Calculated properties

According to DFT (PBEsol), a 2D slab of ordered In0.5Ga0.5Se (uniaxial strain ε_xx = +3.2%, x ∥ shortest lattice vector) (remark: doubtful) has an ionization energy of 5.83 eV.
At the r2SCAN meta-GGA level, a 2D slab of MoSSe (remark: doubtful) shows an ionization energy of 5.46 eV.
At the DFT-LDA level, a 2D slab of GeSb2Se2Te2 (ΔL/L_0 = +2% along the in-plane direction orthogonal to a shortest lattice vector, other dimensions clamped) (remark: doubtful) shows an ionization energy of 4.65 eV.
At the DFT (PBE) level, a 2D slab of PtZrTiS6 (biaxial in-plane strain ε = +3%) shows an ionization energy of 6.39 eV.
At the DFT-LDA level, a 2D slab of ordered Hg0.5Zn0.5Br2 shows an ionization energy of 6.88 eV.
According to PW91, a 2D slab of BiSb3S6 (biaxial in-plane strain ε = +1.6%) has an ionization energy of 5.83 eV.
According to r2SCAN+rVV10, a 2D slab of NiCl2 (nickel(II) chloride) has an ionization energy of 7.26 eV.
At the PBE+D3(BJ) level, a 2D slab of In2PBr (biaxial in-plane strain ε = +1.2%) (remark: doubtful: the k-points may have missed a band edge, or a crossing of bands) shows an ionization energy of 5.66 eV.
At the PBE+D3 level, a 2D slab of In4Ga2Se5S (biaxial in-plane strain ε = +1.5%) (remark: doubtful) shows an ionization energy of 5.71 eV.
At the HSE06@PBE level, a sheet of Mo3SSe3Te2 (remark: doubtful) shows an ionization energy of 5.33 eV.
At the HSE06 hybrid DFT level, a 2D slab of Si3C5 (remark: doubtful) shows an ionization energy of 5.46 eV.
According to DFT (PBEsol), a sheet of AsSbSe2Te (remark: doubtful) has an ionization energy of 5.46 eV.